Simulation summary

hybrid DFT (HSE06) gives tetragonal MgP₂ (100) (space group P4₃2₁2) (top layer P, then P and Mg, from the bulk band edges) an electron affinity of 3.2 eV.